Computed values

[r²SCAN] RuNi5 (space group Amm2), +2.4% biaxial strain in the (010) plane (remark: doubtful): volume = 11.5 Å³ per atom
[PBE0] ordered Mo0.25W0.75Te2 (space group Imm2, orthorhombic), biaxial ε∥ = +1%, (010) plane: calculated smallest direct gap = 1.903 eV
[r²SCAN] Cs1 Hg1 Rb1 Te1 (space group P4_222, tetragonal): calculated band gap = 2.21 eV
[r2SCAN+rVV10] Ni1 O4 Pt1 (space group P-3m1, trigonal), uniaxially strained by -1% along [0001]: volume = 10.5 Å³ per atom
[HSE06] ordered BaMg2Zn0.5Cd0.5Cu (space group P4mm, tetragonal): calculated band gap = 0.00 eV
[LDA] Ru1 Ta3 W2 (space group Cmmm, orthorhombic): density of states within about 0.4 eV of the Fermi level = 0.513 states/eV per atom
[PBEsol] Ga2 Hg3 O6 (space group R-3c, rhombohedral), lattice parameters set to Sr3Ga2O6 values: mean electron mass = 1.15 electron masses
[OFR2] Ag1 Mg1 Y2 (space group Fm-3m, cubic): density of states within about 0.2 eV of the Fermi level = 1.057 states/eV per atom, mean Fermi velocity = 2.918 10⁵ m/s, energy relative to the P4/mmm structure = 47.56 meV/atom
[r²SCAN] Bi2 Ni1 O9 Sr3 (space group P-3m1, trigonal): energy of formation = -1.91 eV per atom
[rev-vdW-DF2] antimony sesquioxide (Sb2O3) (space group C2/m, monoclinic): median energy of the optical transitions = 4.809 eV
[r²SCAN] N1 Sc1 Zr2 (space group P6_3/mmc, hexagonal): density of states within about 0.2 eV of the Fermi level = 0.955 states/eV per atom
[LDA] Pb1 S3 Sn1 Zn1 (space group I4mm, tetragonal) (remark: doubtful: it includes the strain energy of another functional's geometry): energy of formation = -0.51 eV per atom
[PBEsol] ordered Hf0.5Zr0.5CuGa (space group P-6m2, hexagonal), uniaxially strained by +0.5% along [0001]: density of states within about 0.4 eV of the Fermi level = 0.667 states/eV per atom, energy relative to the unstrained cell = 0.082 meV/atom, uniaxial stress, positive in tension = 0.413 GPa
[r2SCAN+D4] nitronium nitrate (nitrogen(V) oxide), 1 GPa (remark: doubtful): hole mass (harmonic mean over directions) = 3.030 m_e
[MS2] GeIn2S4 (space group C2/m) (remark: doubtful): hole mass (harmonic mean over directions) = 0.388 m_e
[BEEF-vdW] gamma-molybdenum monocarbide (space group P-6m2, hexagonal), uniaxially strained by -1% along [1-100]: volume = 10.4 Å³ per atom
[HSE06] Fe1 O2 Pd1 (space group R-3m, rhombohedral) (remark: doubtful: the run may have ended in a false, metastable or unconverged electronic or spin state): density of states within about 0.2 eV of the Fermi level = 0.074 states/eV per atom, spin polarisation near the Fermi level = -20.42 %
[sX-LDA] Al1 Ni1 Tc1 Ti1 (space group F-43m, cubic), lattice parameters set to TiTcPtAl values (remark: doubtful): largest spin moment on one atom = 1.483 μB
[PBEsol] CrAg5P (space group P4/mmm) (remark: not the ground state; doubtful): magnetocrystalline anisotropy (positive for an easy axis) = -0.010 meV/atom, magnetocrystalline anisotropy per volume (positive for an easy axis) = -0.090 MJ/m³
[PBEsol+DMFT] FeS2I (space group C2/m), +1.5% biaxial strain in the (001) plane: largest lasting moment of a d shell in the paramagnet = 0.598 μB, largest instantaneous moment of a d shell = 1.675 μB, mass enhancement of the quasiparticles = 1.589
[LDA] stannous sulfide (SnS) (space group Pm-3m, cubic): density of states within about 0.2 eV of the Fermi level = 0.510 states/eV per atom, mean Fermi velocity = 6.938 10⁵ m/s
[r2SCAN+SOC] Al1 H5 Li2 (space group P4/mmm, tetragonal): mean electron mass = 0.64 electron masses
[r²SCAN] ordered LaPd2As1.5Sb0.5 (space group P-4m2, tetragonal): density = 8.493 g/cm³, mean distance to the nearest neighbour = 2.687 Å, lattice constant a = 4.460 Å, lattice constant c = 10.32 Å, mean distance from the La site to its 18 nearest neighbours = 3.458 Å
[rev-vdW-DF2] Fe1 Ga1 (space group Pm-3m, cubic), lattice parameters set to AgGa values: net moment = 1.26 μB per atom